{"formula": "Cu2PdO3", "sg": "Cccm", "xc": "r2SCAN+U", "ΔHf [eV per atom]": -0.8}
{"formula": "LaAsO", "sg": "Cmcm, orthorhombic", "xc": "DFT (PBEsol)", "ΔHf [eV per atom]": -2.3}
{"formula": "CuAgBaSiSe₄", "sg": "Cc, monoclinic", "xc": "DFT (r2SCAN)", "ΔHf [eV per atom]": -0.9}
{"formula": "BeWC₂", "sg": "I4̄2d, tetragonal", "xc": "DFT (r2SCAN)", "ΔHf [eV per atom]": 0.5}